BeAlAsTe [R3m] by DFT-r2SCAN => high-frequency dielectric constant ε∞ (r2SCAN) 7.62
Sr7LaPt2 [C2/m], (11-1) surface by DFT-r2SCAN => E_surf 0.37 J m-2